Computed values

tetragonal Pt5InGa [P4/mmm, no. 123] by AM05 → formation energy -0.35 eV/atom
trigonal VTiSi2C4 [P3m1, no. 156] by r2SCAN meta-GGA → lowest optical phonon at the zone centre (negative if imaginary) 102.1 cm⁻¹
trigonal SrMgCd2Zn2 [P-3m1, no. 164] by optB88-vdW → formation energy -0.25 eV/atom
Au2AgZn [P4/mmm], at 12 GPa by HSE06 hybrid DFT → lowest optical phonon at the zone centre (negative if imaginary) 80.63 cm⁻¹